InGaZnO4 (amorphous, low density, 5.24 g/cm³), Ga atom (neighbours O at 1.83, 1.83 and 1.88 Å; H at 1.59 Å; nearest metal Zn at 3.06 Å; 1.59 Å from the defect) at an O vacancy holding two H (charge 0; as two H on metals; the missing O was bonded to 2 Ga and 2 Zn; nearest metals Ga at 1.8 Å, Zn at 2.1 Å, Ga at 2.7 Å, Zn at 2.7 Å and Zn at 3.6 Å); LAK ΔSCF on r2SCAN geometries (remark: not checked against measurements; a learned potential made the glass; includes a lasting rearrangement of the glass); Ga 2p core-level shift (CLS) from the mean Ga binding energy in the pristine film: -0.08 eV